formula	space group	case	functional	remark	result	expt.
Ba3Ge2In4	C2/m, no. 12	(010)-oriented surface, slab thickness = 4.8 Å	HISS	-	work function Φ 2.6 eV	-
Ni6BSi2	P31m	Ge substituting for Si, 1 in 6	r2SCAN+SOC	-	N(E) within ~0.4 eV of E_F 0.469 states/eV per atom	-
K3DyV2O8	P-3m1	-	HISS	not the ground state; doubtful	computed widest band gap in the vicinity of the Fermi level 5.816 eV	-
BrCsO4	I41/amd, no. 141	(001)-oriented surface, slab thickness = 7.4 Å	HSE12s	doubtful: it includes the strain energy of another functional's geometry	γ_surf 0.1 J m⁻²	-
TiRhAl5	P4/mmm	Ir substituting for Rh, 1 in 4	HSE06	-	N(E) within ~0.4 eV of E_F 0.291 states/eV per atom	-
Mo3Se7TeV	Cm, no. 8	atomically thin sheet, layer count 1	r2SCAN+D3(BJ)-ATM	-	cleavage energy 0.4 J m⁻²	-
AlInZr2	P4/mmm, no. 123	-	rSCAN	-	N(E) within ~0.4 eV of E_F 0.601 states/eV per atom	-
CoRu4	-	(0001)-oriented film, thickness ≈ 11 Å, indexed as {111} in the underlying cubic cell, Cu substituted for the outermost Ru	HISS	-	N(E) within ~0.2 eV of E_F 0.345 states/eV per atom; near-E_F spin polarization -12.84 %; largest local magnetic moment (spin contribution) 2.159 Bohr magnetons	-
RbCl (rubidium chloride)	R3m, no. 160	bromine on the chlorine site (Br_Cl) (site 2 of 2), 1-in-14 replacement	r2SCAN	-	energy of substitution 0.3 eV	-
MnCo2Sn	Fm-3m	Ge substituting for Co, 6.25% Ge	r2SCAN	-	N(E) within ~0.4 eV of E_F 0.367 states/eV per atom; near-E_F spin polarization 15.35 %; total magnetic moment per cell 45.1 Bohr magnetons; largest local magnetic moment (spin contribution) 3.598 Bohr magnetons	-
F6Ni2Sr	P-31m, no. 162	(11-20)-oriented surface, slab thickness = 7.8 Å	PBEsol	-	net magnetic moment μ 0.4 μB/atom	-
Hf2NbO8Ta	Cmm2, no. 35	neutral vacancy on the oxygen sublattice (V_O) (site 3 of 4), 24-atom supercell	SCAN+rVV10	doubtful: the average over energy may be far from the value at the Fermi level itself, and can even change the other way	N(E) within ~0.4 eV of E_F 0.311 states/eV per atom	-
Mg3N4W	Pmn21, no. 31	tantalum on the tungsten site (Ta_W), 1-in-4 replacement	r2SCAN	-	energy of substitution 0.9 eV	-
Mo2Te8TiW	P-6m2, no. 187	antimony on the tellurium site (Sb_Te) (site 1 of 4), 1-in-24 replacement	r2SCAN	-	N(E) within ~0.4 eV of E_F 0.314 states/eV per atom	-
BaGa2IrPt	P4/nmm, no. 129	neutral gallium antisite on the iridium site (Ga_Ir), 30-atom supercell	HSEsol	-	N(E) within ~0.4 eV of E_F 0.396 states/eV per atom	-
AgC4NH3I	P-1	neutral I vacancy, 60-atom cell	PBEsol+D3(BJ)	-	total magnetic moment per cell 0.954 Bohr magnetons; largest local magnetic moment (spin contribution) 0.028 Bohr magnetons	-
Ba3O6Y2	I4/mmm, no. 139	(101)-oriented surface, slab thickness = 4.3 Å	vdW-DF3-opt1	-	valence band maximum below the vacuum level 4.2 eV	-
In2Pt3	P63/mmc, no. 194	hafnium on the indium site (Hf_In) (site 2 of 3), 1-in-16 replacement	HSE06	-	N(E) within ~0.4 eV of E_F 0.185 states/eV per atom	-
Nb2W	I4/mmm, no. 139	(001)-oriented surface, slab thickness = 4.9 Å	SG4	-	computed electronic band gap 0.0 eV	-
Br2Cl4Cs2Ir	I4/mmm, no. 139	(100)-oriented surface, slab thickness = 14.8 Å	N12	-	N(E) within ~0.2 eV of E_F 0.849 states/eV per atom; near-E_F spin polarization -82.43 %; largest local magnetic moment (spin contribution) 0.618 Bohr magnetons	-
FeNb2S6	-	sheet	PBEsol	-	work function Φ 5.6 eV	-
MgO	Fm-3m	-	HSE06	-	photon energy at which the absorption coefficient reaches 10 μm⁻¹ 7.062 eV; R at 589 nm 6.004 %; n(589 nm) 1.649; optical extinction coefficient at a wavelength of 589 nm 0.000; n(193 nm) 1.883; optical extinction coefficient at a wavelength of 193 nm 0.002	refractive index = 1.7366 (at 589 nm, isotropic)
H4Li4OS3	Pm, no. 6	-	HSE06	-	ρ 1.485 g/cm3; average nearest-neighbor distance ⟨d_NN⟩ 1.504 Å; a-axis lattice constant 5.280 Å; b lattice parameter 5.776 Å; lattice constant c 5.288 Å; conventional-cell β 93.49 degrees	-
MoAs2	C2/m	(110) surface, 12.1 Å film	HSE06	-	computed electronic band gap 0.0 eV	bulk MoAs2 (C2/m): band gap = 0 eV (a metal, no gap)
CaGeSr	P4/nmm, no. 129	-	r2SCAN	-	elastic constant C11 68.05 GPa; elastic constant C12 2.15 GPa; elastic constant C13 25.74 GPa; elastic constant C33 61.28 GPa; polycrystalline P-wave velocity 4.194 km/s; shear sound speed (polycrystalline) 2.454 km/s	-
orthorhombic dicadmium stannate	-	lead on the cadmium site (Pb_Cd), 1-in-8 replacement	evGW0@r2SCAN	-	computed widest band gap in the vicinity of the Fermi level 2.135 eV; computed E_LUMO − E_HOMO 2.135 eV	-
Ga2PtZr2	P4/mbm, no. 127	-	PBEsol	-	average volume per atom 17 A^3/atom	-
AuSiY	P-6m2, no. 187	(11-20)-oriented surface, slab thickness = 8.5 Å	MS1	doubtful: it includes the strain energy of another functional's geometry	γ_surf 1.5 J m⁻²	-
Ca2Ir2In	-	(100) film, about 10 Å thick (on the ordered crystal's own axes), with Y for the outermost Ca	LDA	-	work function Φ 3.1 eV	-
GeNb	P213, no. 198	(001)-oriented surface, slab thickness = 10.2 Å	r2SCAN	-	work function Φ 4.1 eV	-
Al3InN4	R3m, no. 160	(11-20)-oriented surface, slab thickness = 8.0 Å	LDA	-	valence band maximum below the vacuum level 5.5 eV	-
AlCTi2	R3m, no. 160	zirconium on the titanium site (Zr_Ti) (site 1 of 2), 1-in-14 replacement	r2SCAN	-	energy of substitution 0.4 eV	-